Within HSE, a nearest-neighbor La_Hf–Zr_Hf pair in monoclinic HfO2 (defect charge 0, electron spin 1/2, point symmetry ~C1) is found to have a total net spin on hafnium atoms of -0.03 electrons, a total net spin on lanthanum atoms of 0.02 electrons, a total net spin on oxygen atoms of 1.00 electrons and a total net spin on zirconium atoms of 0.00 electrons.